Calculated properties

r2SCAN meta-GGA run on Pd3AgGa2 [P4/mmm] finished: formation energy per atom = -0.49 eV atom⁻¹
r2SCAN meta-GGA run on Ti2Cr2C3 [C2/m] (remark: metallic, and in good metals electrons carry most of the heat) finished: B/G = 1.44, longitudinal wave speed c_L = 8.45 km s⁻¹, shear sound velocity = 5.07 km s⁻¹, Debye velocity = 5.61 km s⁻¹, θ_D = 763 K, minimum lattice thermal conductivity = 2.2 W/m·K
r2SCAN meta-GGA run on Zr11Os4 [Fm-3m] finished: number of electrons in occupied 4d states per Zr atom = 3.0, DOS-weighted average of E − E_F over occupied Zr 4d states = -1.94 eV, number of electrons in occupied 5d states per Os atom = 7.0, DOS-weighted average of E − E_F over occupied Os 5d states = -2.68 eV
HSE06 hybrid DFT run on CaMg14NiO16 [Pmmm] finished: theoretical band gap = 5.39 eV
r2SCAN meta-GGA run on DyFe6Ge6 [Cmcm] finished: formation energy per atom = -0.22 eV atom⁻¹
r2SCAN meta-GGA run on Zn4Ga2Al [R-3m] finished: 400–700 nm absorption cross section per volume of a sphere in water in the small-particle limit = 3.3 μm²/μm³, 700–1350 nm absorption cross section per volume of a sphere in water in the small-particle limit = 0.97 μm²/μm³
r2SCAN meta-GGA run on Mo4ZnGeC2 [P-6m2] finished: 4d-projected local density of states at the Fermi level per eV per molybdenum atom = 0.74, 3d-projected local density of states at the Fermi level per eV per zinc atom = 0.012, 4s-projected local density of states at the Fermi level per eV per germanium atom = 0.071, 4p-projected local density of states at the Fermi level per eV per germanium atom = 0.16, 2p-projected local density of states at the Fermi level per eV per carbon atom = 0.074
r2SCAN meta-GGA run on CaPd5Ga2 [Immm] finished: g(E_F) = 0.27 per eV per atom
r2SCAN meta-GGA run on Sr2Au3SnGe4 [P-4m2], 119Sn Mössbauer spectrum finished: δ(Sn) relative to CaSnO3 or SnO2 = 2.37 mm/s, electric quadrupole splitting at the tin nucleus = 1.38 mm/s, V_zz at the Sn nucleus = -16.7 ×10²¹ V/m², η_Q(Sn) = 0.00
r2SCAN+rVV10 run on ZrMo2O8 (zirconium molybdate) [C2/m] finished: average Bader charge of Zr = 2.78 e, average Bader charge of Mo = 2.78 e, average Bader charge of O = -1.04 e
r2SCAN meta-GGA run on Sc3Zr [P63/mmc] finished: formation energy per atom = 0.03 eV atom⁻¹
r2SCAN meta-GGA run on Sr2MgAu3In4 [P-4m2] finished: reflectivity (450 nm) = 49 %, reflectivity (550 nm) = 58 %, reflectivity (633 nm) = 65 %, reflectivity (650 nm) = 64 %
r2SCAN+rVV10 run on Cs3Ba2PaTe6 [C2/m] finished: average Bader volume of Cs = 42.1 Å3, average Bader volume of Ba = 30.0 Å3, average Bader volume of Pa = 22.6 Å3, average Bader volume of Te = 54.6 Å3
r2SCAN+rVV10 run on Rb2RhBr2Cl4 [I4/mmm] finished: average Bader charge of Rb = 0.87 e, average Bader charge of Rh = 1.03 e, average Bader charge of Br = -0.34 e, average Bader charge of Cl = -0.52 e
r2SCAN meta-GGA run on PrNd2Pm3N6 [C2/m] finished: effective mass of electrons = 0.12 mₑ
r2SCAN meta-GGA run on RhPt2B [Cm] finished: 4d-projected local density of states at the Fermi level per eV per rhodium atom = 1.00, 5d-projected local density of states at the Fermi level per eV per platinum atom = 0.57, 2p-projected local density of states at the Fermi level per eV per boron atom = 0.099